Simulation summary

Calculations on a neutral Ga vacancy (site 4 of 5) in In2Ga5P4As3 (Cm) (28-atom cell, from the pure elements) with GGA-PBEsol yield a defect formation enthalpy ΔH<sub>f</sub> of 3.8 eV.

With DFT-LDA, we obtain for neutral Au on the Pt site (AuPt) (site 2 of 3) in Mg<sub>2</sub>Pt<sub>5</sub>Au (Pbam) (32-atom host supercell, chemical potentials taken from the elemental phases) (remark: doubtful: it includes the strain energy of another functional's geometry) a defect formation enthalpy ΔH<sub>f</sub> of 0.1 eV.

With r2SCAN+rVV10, we obtain for a neutral Rh vacancy defect (VRh) in Fe<sub>7</sub>Rh (R-3m) (32-atom cell, Fe-rich growth conditions) (remark: doubtful: it includes the strain energy of another functional's geometry) a defect formation enthalpy ΔH<sub>f</sub> of 2.2 eV.

With DFT-LDA, we obtain for neutral Sc on the Sn site (ScSn) (7-fold site) in Sc<sub>2</sub>Ir<sub>3</sub>Sn<sub>2</sub> (R3m) (28-atom host supercell, chemical potentials taken from the elemental phases) (remark: doubtful: it includes the strain energy of another functional's geometry) a defect formation enthalpy ΔH<sub>f</sub> of -0.7 eV.

Calculations on a neutral Zr-on-Rh antisite in ZrRhCuSi2 (I-4m2) (25-atom cell, from the pure elements) with optB86b-vdW (remark: doubtful: it includes the strain energy of another functional's geometry) yield a defect formation enthalpy ΔH<sub>f</sub> of 2.2 eV.

Calculations on a neutral Cd vacancy defect (VCd) (next to 2 S and 2 Se) in Cd<sub>3</sub>Zn<sub>3</sub>S<sub>4</sub>Se<sub>2</sub> (P1) (36-atom host supercell, chemical potentials taken from the elemental phases) with PET-OMat-S (machine-learned potential) yield a defect formation enthalpy ΔH<sub>f</sub> of 3.2 eV.

Calculations on neutral Ca on the Ti site (CaTi) in CaTiO<sub>3</sub> (R-3) (40-atom host supercell, chemical potentials taken from the elemental phases) with DFT-LDA (remark: doubtful: it includes the strain energy of another functional's geometry) yield a defect formation enthalpy ΔH<sub>f</sub> of 6.5 eV.

With AM05, we obtain for a neutral Ta vacancy defect (VTa) in TaGe<sub>2</sub> (P3<sub>1</sub>12) (27-atom cell, Ge-rich growth conditions) (remark: doubtful: it includes the strain energy of another functional's geometry) a defect formation enthalpy ΔH<sub>f</sub> of 1.5 eV.